| compound | space group | method | remark | result |
|---|---|---|---|---|
| triclinic MgAu3Ge | P-1 | r2SCAN meta-GGA | - | theoretical fundamental gap including spin–orbit effects 0.00 eV |
| monoclinic TeCl | C2/m | r²SCAN+rVV10 | - | effective hole mass along a direction tilted 5° from the normal to the a–b plane 0.80 m_e; hole eff. mass (b direction) 3.0 m_e; valence-band hole effective mass at an angle of 5° to a 4.2 m_e |
| ullmannite-type PdSbS | - | r2SCAN meta-GGA | - | ε2 at 0.5 eV excluding the intraband (Drude) term 67; ε2 at 0.75 eV excluding the intraband (Drude) term 41; ε2 at 1 eV excluding the intraband (Drude) term 15; ε2 at 1.25 eV excluding the intraband (Drude) term 21; ε2 at 1.5 eV excluding the intraband (Drude) term 20; ε2 at 2 eV excluding the intraband (Drude) term 14 |
| tetragonal Sc12ZnIn3 | P4/mmm | r2SCAN meta-GGA | - | net magnetic moment μ 0.42 Bohr magnetons per atom |
| trigonal HfTeS | P3m1 | r²SCAN+rVV10 | - | volume 26.6 Å3/atom |
| tetragonal La2Pt3CuSb4 | P-4m2 | r2SCAN meta-GGA | - | electric field gradient Vzz at La -2.28 ×10²¹ V/m²; ηQ(La) 0.61; modulus of the lanthanum nuclear quadrupole coupling e²Qq/h 11.4 MHz; La NQR frequency ν_NQR (highest line) 2.34 MHz; electric field gradient Vzz at Cu -1.84 ×10²¹ V/m²; ηQ(Cu) 0.00 |
| CeP6N12H4 | Fmm2 | r2SCAN meta-GGA | - | formation energy per atom -0.62 eV/atom |
| E-type europium pyrosilicate | Pnma | r2SCAN meta-GGA | - | Nv at room temperature 1.2e+20 cm⁻³; energy separation to the next valence band of the same spin 0.00 eV; absolute VBM↑–VBM↓ separation 0.60 eV |
| orthorhombic Sr2GaSbSe5 | Cmc21 | r²SCAN+rVV10 | - | energy above the ground-state hull 9 meV atom⁻¹; atomisation energy per atom 3.93 eV/atom; density 5.25 g cm⁻³; formation energy per atom including spin-orbit coupling -1.349 eV/atom |
| tetragonal BaGd2Mn2O7 | P42/mnm | r²SCAN+U | - | average interband contribution to Im(ε) in the 800–2500 nm range 5.3 |
| tetragonal La4Te7 | P-42m | r²SCAN+rVV10 | metallic, and in good metals electrons carry most of the heat | ratio of bulk to shear moduli (K/G) 1.90; longitudinal elastic wave velocity (vl) 3.77 km/s; shear-wave speed cs 2.10 km/s; vm 2.33 km/s; characteristic Debye temperature Θ 215 K; minimum lattice thermal conductivity κ_min 0.43 W m⁻¹ K⁻¹ |
| Fe3(PO4)2·4H2O | P21/c | r²SCAN+U | - | theoretical direct band gap deformation potential ∂Eg,dir/∂ln V -1.37 eV; normalized volume derivative of the magnetic moment, (V/M)(dM/dV) 0.02; bulk modulus of elasticity 67.9 GPa |
| triclinic C16H15BrCl3NO2 | P-1 | r²SCAN+rVV10 shifted to the HSE06 gap | - | RI at 589 nm (vibration direction 21° from a) 1.68; RI at 589 nm (vibration direction 40° from b) 1.84; RI at 589 nm (33° from the c axis) 1.94 |
| monoclinic CrV3O9 | C2/c | HSE06 hybrid DFT | - | theoretical smallest direct gap 3.30 eV |
| MAX-phase Hf2SnN | - | r2SCAN meta-GGA | - | ρλ along the worst axis 27.8 ×10⁻¹⁶ Ω m² |
| monoclinic Tl2PbCu2Br6 | C2/m | r²SCAN+rVV10 | - | average QTAIM charge of Tl 0.72 e; average QTAIM charge of Pb 1.18 e; average QTAIM charge of Cu 0.50 e; average QTAIM charge of Br -0.60 e |